First-principles data

ZrTa3C4 (I4/mmm) was studied in DFT (r2SCAN), where its rms Fermi velocity equals 8.55 10⁵ m/s, its a-axis plasma energy ħω_p equals 7.33 eV, its b-axis plasma frequency equals 7.33 eV and its plasma energy along the c direction equals 6.15 eV. NbSc$_{2}$ (C2/m, monoclinic) was studied in DFT (r2SCAN), where its rms Fermi velocity equals 2.42 10⁵ m/s, its a-axis plasma energy ħω_p equals 1.90 eV, its b-axis plasma frequency equals 3.21 eV and its plasma energy along the c direction equals 1.95 eV. Nb$_{2}$ZrH$_{6}$ (Immm, orthorhombic) was studied in DFT (r2SCAN), where its rms Fermi velocity equals 4.53 10⁵ m/s, its a-axis plasma energy ħω_p equals 4.16 eV, its b-axis plasma frequency equals 4.24 eV and its plasma energy along the c direction equals 3.81 eV. Within DFT (r2SCAN), Ni$_{2}$Se (Cmcm, orthorhombic) is found to have an rms Fermi velocity of 3.16 10⁵ m/s, an a-axis plasma energy ħω_p of 3.74 eV, a b-axis plasma frequency of 1.65 eV and a plasma energy along the c direction of 4.07 eV. Within DFT (r2SCAN), ZrMgSb (I4/mmm, tetragonal) is found to have an rms Fermi velocity of 6.13 10⁵ m/s, an a-axis plasma energy ħω_p of 5.30 eV, a b-axis plasma frequency of 5.30 eV and a plasma energy along the c direction of 1.28 eV. Within DFT (r2SCAN), RhCa$_{2}$Sr (Cmcm, orthorhombic) is found to have an rms Fermi velocity of 4.35 10⁵ m/s, an a-axis plasma energy ħω_p of 2.97 eV, a b-axis plasma frequency of 3.14 eV and a plasma energy along the c direction of 2.87 eV. HfGe2 (Cmcm) was studied in DFT (r2SCAN), where its rms Fermi velocity equals 6.13 10⁵ m/s, its a-axis plasma energy ħω_p equals 4.25 eV, its b-axis plasma frequency equals 2.46 eV and its plasma energy along the c direction equals 4.44 eV. Ba3ReN4 (Pmn21) was studied in DFT (r2SCAN), where its rms Fermi velocity equals 1.40 10⁵ m/s, its a-axis plasma energy ħω_p equals 0.51 eV, its b-axis plasma frequency equals 0.39 eV and its plasma energy along the c direction equals 0.46 eV. Within DFT (r2SCAN), Pd$_{2}$AcGe$_{2}$ (C2/c, monoclinic) is found to have an rms Fermi velocity of 4.37 10⁵ m/s and a plasma frequency anisotropy ω$_{p}$,mid/ω$_{p}$,min of 1.17. Ag$_{2}$Si (Fm$\bar{3}$m, cubic) was studied in DFT (r2SCAN), where its rms Fermi velocity equals 11.47 10⁵ m/s, its a-axis plasma energy ħω_p equals 8.40 eV, its b-axis plasma frequency equals 8.40 eV and its plasma energy along the c direction equals 8.40 eV. Ca2InN (Cmcm) was studied in DFT (r2SCAN), where its rms Fermi velocity equals 4.63 10⁵ m/s, its a-axis plasma energy ħω_p equals 3.89 eV, its b-axis plasma frequency equals 0.54 eV and its plasma energy along the c direction equals 2.76 eV. Nb$_{4}$SrK$_{3}$O$_{12}$ (Im$\bar{3}$m, cubic) was studied in DFT (r2SCAN), where its rms Fermi velocity equals 5.31 10⁵ m/s, its a-axis plasma energy ħω_p equals 2.94 eV, its b-axis plasma frequency equals 2.94 eV and its plasma energy along the c direction equals 2.94 eV. ZnTi$_{2}$N MAX phase was studied in DFT (r2SCAN), where its rms Fermi velocity equals 3.76 10⁵ m/s, its a-axis plasma energy ħω_p equals 4.01 eV, its b-axis plasma frequency equals 4.01 eV and its plasma energy along the c direction equals 2.64 eV. Ni$_{2}$ScSi$_{2}$ (I4/mmm, tetragonal) was studied in DFT (r2SCAN), where its rms Fermi velocity equals 4.51 10⁵ m/s, its a-axis plasma energy ħω_p equals 4.45 eV, its b-axis plasma frequency equals 4.45 eV and its plasma energy along the c direction equals 6.26 eV. Mo$_{3}$B$_{2}$ (P4/mbm, tetragonal) was studied in DFT (r2SCAN), where its rms Fermi velocity equals 5.56 10⁵ m/s, its a-axis plasma energy ħω_p equals 5.96 eV, its b-axis plasma frequency equals 5.96 eV and its plasma energy along the c direction equals 5.13 eV. LiHf4Te8 (C2/m) was studied in DFT (r2SCAN), where its rms Fermi velocity equals 4.50 10⁵ m/s, its a-axis plasma energy ħω_p equals 2.91 eV, its b-axis plasma frequency equals 2.91 eV and its plasma energy along the c direction equals 2.12 eV.